{"compound": "CuYOS", "space_group": "R-3m", "method": "r²SCAN", "volume [Å³ per atom]": 15.4}